First-principles data

1. ScLaAl2Si2 (space group P-3m1): LAK N(E) within ~0.2 eV of EF 0.304 states/eV per atom